Task: estimate the DFT (r2SCAN) result for NbPd2Au2 in C2/m.
Answer: L* 79, color coordinate a* 4, b* -3 and CIELAB chroma C* 5

Task: estimate the DFT (r2SCAN) result for Al1 Au2 In1 Li4 in P-4m2, tetragonal.
Answer: L* 94, color coordinate a* -4, b* 15 and CIELAB chroma C* 16

Task: estimate the DFT (r2SCAN) result for Ba1 Cu2 Si1 in Pmmn, orthorhombic.
Answer: elastic modulus c11 138 GPa, elastic modulus c12 34.6 GPa, elastic modulus c13 41.2 GPa, elastic modulus c22 87.6 GPa, elastic modulus c23 45.3 GPa and elastic modulus c33 96.0 GPa

Q: What does DFT (r2SCAN) give for C1 Cu1 Mn1 Y2 in P4/mmm, tetragonal?
A: The elastic modulus c11 is 208 GPa, the elastic modulus c12 is 31.0 GPa, the elastic modulus c13 is 31.1 GPa, the elastic modulus c33 is 229 GPa, the elastic modulus c44 is 45.3 GPa and the elastic modulus c66 is 45.5 GPa.

Task: estimate the r²SCAN+rVV10 result for Ba2Ce3S8 in C2/m.
Answer: average Bader charge of Ba 1.54 e, average Bader charge of Ce 1.97 e and average Bader charge of S -1.12 e

Q: What does DFT (r2SCAN) give for B1 Nb4 Si1 in P4/mcc, tetragonal?
A: The mean imaginary dielectric constant ε₂ due to interband transitions at wavelengths of 800 to 2500 nm is 40.

Task: estimate the DFT (r2SCAN) result for S4 Sn1 Ti2 in C2/m, monoclinic.
Answer: maximum ρλ over the transport axes 46.4 ×10⁻¹⁶ Ω m²

Q: What does DFT (r2SCAN) give for Ga2 Ni9 S2 in I-4m2, tetragonal?
A: The modulus of elasticity in shear is 66.7 GPa, the modulus of elasticity is 177 GPa, the ν is 0.32, the theoretical density is 7.81 g/cc, the bulk modulus is 167 GPa and the universal anisotropy is 0.29.

Task: estimate the DFT (r2SCAN) result for Ca2 Zn3 in Cmcm, orthorhombic.
Answer: bare plasma frequency ωpl 4.71 eV, rms electron group velocity at EF 5.30 ×10⁵ m/s, figure of merit ρ0λ 13.0 ×10⁻¹⁶ Ω m², minimum unscreened plasma frequency 3.82 eV, ħω_p (max) 5.40 eV and product of resistivity and electron mean free path along the most favourable axis 9.89 ×10⁻¹⁶ Ω m²

Q: What does DFT (r2SCAN) give for Al1 F4 In1 in C2/c, monoclinic?
A: The ratio of bulk modulus to shear modulus is 2.20, the longitudinal wave velocity is 4.06 km s⁻¹, the shear-wave speed cs is 2.16 km s⁻¹, the average sound speed v_avg is 2.41 km s⁻¹, the Debye temp. is 302 K and the minimal lattice thermal conductivity (k_min) is 0.83 W/m·K.

Task: estimate the DFT (r2SCAN) result for Ca1 Ni1 P2 V1 in I-4m2, tetragonal.
Answer: L* 73, color coordinate a* 0.00, b* 9 and CIELAB chroma C* 9

Q: What does r²SCAN+rVV10 give for C10H6Te2 in P-1, triclinic?
A: The hole effective mass at 16° from the normal to the ac plane is 1.7 m_0, the m* of holes at 15° from the c-axis is 3.2 m_0 and the mh at 10° to the (100) plane normal is 4.7 m_0.

Task: estimate the DFT (r2SCAN) result for Y2FeAl4Ge2 in I4/mmm.
Answer: magnetization M 0.0 μ_B/atom

Q: What does DFT (r2SCAN) give for Ca1 Rh1 Si3 in I4mm, tetragonal?
A: The principal EFG component Vzz at the Ca site is 1.21 ×10²¹ V/m², the asymmetry parameter η of the Ca EFG tensor is 0.00, the abs(CQ) for Ca is 1.20 MHz, the highest pure quadrupole resonance frequency of calcium is 0.256 MHz, the principal EFG component Vzz at the Rh site is -3.58 ×10²¹ V/m² and the asymmetry parameter η of the Rh EFG tensor is 0.00.

Q: What does DFT (r2SCAN) give for Al1 Y1 Zr2 in Cmcm, orthorhombic?
A: The computed electronic band gap is 0.0 eV.

Q: What does r²SCAN+U+rVV10 give for Mn(SO4)2 in C2/m?
A: The m* of holes at 6° from the c-axis is 5.0 m_0, the mh at 6° to the (100) plane normal is 15 m_0 and the b-axis hole mass mh,b is 19 m_0.

Q: What does r²SCAN+U+rVV10 give for Br6 Cu2 Hg1 in C2/c, monoclinic?
A: The average Bader charge of Cu is 0.78 e, the average Bader charge of Hg is 0.71 e and the average Bader charge of Br is -0.38 e.

Task: estimate the r²SCAN+rVV10 result for Na1 Pa3 Rb3 Se8 in R-3m, rhombohedral.
Answer: magnetization M 0.2 μ_B/atom

Q: What does hybrid DFT (HSE06) give for CdVF6 in P-1?
A: The computed electronic band gap is 3.2 eV.

Task: estimate the DFT (r2SCAN) result for Al3 In1 La4 in R-3m, rhombohedral.
Answer: imaginary part of the interband dielectric function at 3 eV 9.6 and imaginary part of the interband dielectric function at 5 eV 5.0

Task: estimate the hybrid DFT (HSE06) result for Br6 In3 Rb1 Tl2 in C2/m, monoclinic.
Answer: computed electronic band gap 2.5 eV

Q: What does r²SCAN+rVV10 give for C20H14ClNO3 in P-1?
A: The mean atomic volume is 10 Å3/atom.

Q: What does DFT (r2SCAN) give for Cu1 Fe1 Ga1 Ti1 in F-43m, cubic?
A: The unscreened Drude plasma energy is 3.73 eV, the first (lowest) plasmon energy is 15.47 eV, the solar absorptance of an opaque sample is 47 %, the visible transmittance T_vis at a film thickness of 10 nm is 27 % and the mean imaginary dielectric constant ε₂ due to interband transitions at wavelengths of 800 to 2500 nm is 30.

Task: estimate the DFT (r2SCAN) result for Co1 Ir1 Rh6 in P4/mmm, tetragonal.
Answer: average Bader charge of Co 0.48 e, average Bader charge of Rh -0.06 e and average Bader charge of Ir -0.14 e

Task: estimate the DFT (r2SCAN) result for Sc6Cu5Al in Cmmm.
Answer: mean Sc Bader volume 11.8 Å3, mean Cu Bader volume 22.9 Å3 and mean Al Bader volume 24.0 Å3

Q: What does DFT (r2SCAN) give for Mg4 Si1 Sn1 in P4/mmm, tetragonal?
A: The principal EFG component Vzz at the Mg site is -0.03 ×10²¹ V/m², the asymmetry parameter η of the Mg EFG tensor is 0.38, the abs(CQ) for Mg is 0.146 MHz, the highest pure quadrupole resonance frequency of magnesium is 0.043 MHz, the principal EFG component Vzz at the Sn site is 3.45 ×10²¹ V/m² and the asymmetry parameter η of the Sn EFG tensor is 0.00.

Task: estimate the DFT (r2SCAN) result for NbN in I41md.
Answer: principal EFG component Vzz at the Nb site -3.87 ×10²¹ V/m², asymmetry parameter η of the Nb EFG tensor 0.42, abs(CQ) for Nb 30.0 MHz, highest pure quadrupole resonance frequency of niobium 4.92 MHz, principal EFG component Vzz at the N site -1.09 ×10²¹ V/m² and asymmetry parameter η of the N EFG tensor 0.44

Q: What does DFT (r2SCAN) give for Co12 P7 Yb2 in P-6, hexagonal?
A: The magnitude of the Yb spin magnetic moment with spin-orbit coupling is 0.21 μB and the total spin mag. moment incl. SO coupling is 7.80 μB per formula unit.

Q: What does r²SCAN+rVV10 give for Cs2 H1 I1 Se1 in P2_1/m, monoclinic?
A: The effective electron mass in the c direction is 0.22 m_0, the effective electron mass in the b direction is 0.85 m_0 and the effective electron mass along a* is 0.92 m_0.

Task: estimate the hybrid DFT (HSE06) result for Ca3 In2 Sn4 in C2/m, monoclinic.
Answer: computed electronic band gap 0.0 eV

Task: estimate the DFT (r2SCAN) result for orthorhombic NbO(PO4).
Answer: energy separation between the two highest valence bands 0.00 eV

Task: estimate the DFT (r2SCAN) result for In10 Ni1 S10 in Pbam, orthorhombic.
Answer: average Bader charge of Ni -0.62 e, average Bader charge of In 1.03 e and average Bader charge of S -0.97 e